Ca2LaAgF8 (space group I4/mmm, No. 139) | r2SCAN + spin-orbit coupling | depth of the split-off band below the valence-band maximum 0.18 eV | SOC-induced valence-band spin splitting 0.00 meV | spin-splitting parameter α of the valence band 0.00 eV Å | spin splitting of the conduction band 0.00 meV | linear spin-splitting coefficient of the conduction band 0.00 eV Å
Ba6SeS5 (space group C2/m, No. 12) | r2SCAN + spin-orbit coupling | depth of the split-off band below the valence-band maximum 0.20 eV | SOC-induced valence-band spin splitting 0.00 meV | spin-splitting parameter α of the valence band 0.00 eV Å | spin splitting of the conduction band 0.00 meV | linear spin-splitting coefficient of the conduction band 0.00 eV Å
Zn2GeSe4 (space group I-4) | r2SCAN + spin-orbit coupling | depth of the split-off band below the valence-band maximum 0.37 eV | SOC-induced valence-band spin splitting 0.00 meV | spin-splitting parameter α of the valence band 0.06 eV Å | spin splitting of the conduction band 0.00 meV | linear spin-splitting coefficient of the conduction band 0.08 eV Å
ZnInGaTe4 (space group I-4, No. 82) | r2SCAN + spin-orbit coupling | depth of the split-off band below the valence-band maximum 0.83 eV | SOC-induced valence-band spin splitting 0.00 meV | spin-splitting parameter α of the valence band 0.12 eV Å | spin splitting of the conduction band 0.00 meV | linear spin-splitting coefficient of the conduction band 0.11 eV Å
ordered Mg0.25Hg0.5Cd0.25Se (space group I-42m, No. 121) | r2SCAN + spin-orbit coupling | depth of the split-off band below the valence-band maximum 0.30 eV | SOC-induced valence-band spin splitting 4 meV | spin-splitting parameter α of the valence band 0.33 eV Å | spin splitting of the conduction band 0.00 meV | linear spin-splitting coefficient of the conduction band 0.16 eV Å
Na3OI (space group Pm-3m) | r2SCAN + spin-orbit coupling | depth of the split-off band below the valence-band maximum 0.10 eV | SOC-induced valence-band spin splitting 0.00 meV | spin-splitting parameter α of the valence band 0.00 eV Å | spin splitting of the conduction band 0.00 meV | linear spin-splitting coefficient of the conduction band 0.00 eV Å
NaAg3Br4 (space group I-42m) | r2SCAN + spin-orbit coupling | depth of the split-off band below the valence-band maximum 0.12 eV | SOC-induced valence-band spin splitting 5 meV | spin-splitting parameter α of the valence band 0.12 eV Å | spin splitting of the conduction band 0.00 meV
lanthanum zirconate pyrochlore | r2SCAN + spin-orbit coupling | depth of the split-off band below the valence-band maximum 0.076 eV | SOC-induced valence-band spin splitting 0.00 meV | spin-splitting parameter α of the valence band 0.00 eV Å | spin splitting of the conduction band 0.00 meV | linear spin-splitting coefficient of the conduction band 0.00 eV Å
SrLuCuSe3 (space group Cmcm, No. 63) | r2SCAN + spin-orbit coupling | depth of the split-off band below the valence-band maximum 0.21 eV | SOC-induced valence-band spin splitting 0.00 meV | spin-splitting parameter α of the valence band 0.00 eV Å | spin splitting of the conduction band 0.00 meV | linear spin-splitting coefficient of the conduction band 0.00 eV Å
ordered Cd0.5Zn0.5Te0.75Se0.25 (space group C2, No. 5) | r2SCAN + spin-orbit coupling | depth of the split-off band below the valence-band maximum 0.74 eV | SOC-induced valence-band spin splitting 0.00 meV | spin splitting of the conduction band 0.00 meV | linear spin-splitting coefficient of the conduction band 0.05 eV Å
hexagonal barium bromide | r2SCAN + spin-orbit coupling | depth of the split-off band below the valence-band maximum 0.54 eV | SOC-induced valence-band spin splitting 0.00 meV | spin splitting of the conduction band 0.00 meV
ordered Li2Se0.5S0.5 (space group P4/mmm, No. 123) | r2SCAN + spin-orbit coupling | depth of the split-off band below the valence-band maximum 0.26 eV | SOC-induced valence-band spin splitting 0.00 meV | spin-splitting parameter α of the valence band 0.00 eV Å | spin splitting of the conduction band 0.00 meV | linear spin-splitting coefficient of the conduction band 0.00 eV Å
YScSe3 (space group Pnma, No. 62) | r2SCAN + spin-orbit coupling | depth of the split-off band below the valence-band maximum 0.41 eV | SOC-induced valence-band spin splitting 0.00 meV | spin-splitting parameter α of the valence band 0.00 eV Å | spin splitting of the conduction band 0.00 meV | linear spin-splitting coefficient of the conduction band 0.00 eV Å
Ca6Sn2NF (space group Fm-3m) | r2SCAN + spin-orbit coupling | depth of the split-off band below the valence-band maximum 0.36 eV | SOC-induced valence-band spin splitting 0.00 meV | spin-splitting parameter α of the valence band 0.00 eV Å | spin splitting of the conduction band 0.00 meV | linear spin-splitting coefficient of the conduction band 0.00 eV Å
Ca4MgS5 (space group Immm) | r2SCAN + spin-orbit coupling | depth of the split-off band below the valence-band maximum 0.089 eV | SOC-induced valence-band spin splitting 0.00 meV | spin-splitting parameter α of the valence band 0.00 eV Å | spin splitting of the conduction band 0.00 meV | linear spin-splitting coefficient of the conduction band 0.00 eV Å
Sr2HgAsP (space group Cmc21) | r2SCAN + spin-orbit coupling | depth of the split-off band below the valence-band maximum 0.15 eV | SOC-induced valence-band spin splitting 2 meV | spin-splitting parameter α of the valence band 0.23 eV Å | spin splitting of the conduction band 3 meV | linear spin-splitting coefficient of the conduction band 0.30 eV Å